Formula; Space group; System; Theory; Remark; Result
third intermediate in the aqueous cleavage of the Si-Si bond of SiH(SiH3)2-SiH3 (a cluster model of silicon) by F⁻; -; "4 further explicit waters, etchant at 1 mol/L, associative path; at this point: with the bond broken and a new group on the center"; B3LYP-D4/C-PCM; -; interatomic distance r(Si-Si) for the bond to the departing group 4.440 Å
H interstitial in amorphous In-Ga-Zn-O (In:Ga:Zn = 2:1:3); -; 162-atom model no. 5, EF = E_CBM, chemical potential from ½H2; HSE06 (relaxed in HSE06); "a learned potential made the glass; the activation energy is too high, to judge by measurements"; ΔEf(min) + ΔEm(long-range) for charge state +1 0.24 eV
InN (P63mc) with Sn on 1.39% of the In sites (4.5×10²⁰ cm⁻³); -; periodic array of neutral dopants, at the undoped r2SCAN lattice, no spin-orbit coupling; TASK on r²SCAN geometries; not checked against measurements; height of the Fermi level above the conduction band bottom 1.177 eV
isolated slab with 8 metal-atom layers built from bulk ferroelectric Pca21 HfO2 in the (001) orientation; -; polarization along the c axis, (1×2) surface cell, 1 O²⁻ added to the positive side and 1 removed from the negative side per 52 Å²; LDA on r²SCAN+rVV10 geometries; not checked against measurements; vacuum level difference between the polar faces (positive minus negative) -0.35 eV
BN; F-43m; interstitial Pt; r²SCAN with HSE06 band edges; "a lower state may be missing; the guest may have taken a host atom's site; not converged with the cell's size; spin-orbit coupling matters here, and is left out; less sure for a partly filled d or f shell; an unsure finite-size correction; the host's gap may be too narrow"; "trap level Et − Ev (2+/+) 1.75 eV; trap depth Ec − Et (2+/+) 4.04 eV"
HCO(ads) on Mo(321) precovered with cyclopentadienyl (Cp) groups at 2.4 per nm²; -; 1.67 nm² surface supercell; rev-vdW-DF2; "this method missed its lab check on clean surfaces; the layer rearranges into a lower form than its reference"; reaction energy to form it from the gases CH4, H2O and H2 0.33 eV
MoCl5 adsorbed on H-terminated Ge(100)-(2×1) with one H per dimer atom; -; adsorbed without dissociation, 0.78/nm²; HSE06-D3//r²SCAN+rVV10; "not checked against measurements; the gap nearly closes, so it's sensitive to the cell and method"; adsorption energy, defined as E(adsorbate/surface) − E(surface) − E(free adsorbate) -1.08 eV
GaN; -; indium–vacancy complex (InGa–VGa), charge -1, spin 1, about Cs symmetry, nucleus: Ga with 4 N at 1.87 to 1.97 Å, 3.86 Å from the atom with the most spin; DD-PBE0 on HSE06 geometries; the isotropic part lacks core polarization; "gallium-69 contact hyperfine constant -5.16 MHz; ⁶⁹Ga anisotropic hyperfine parameter b (A∥ = a + 2b) 0.18 MHz"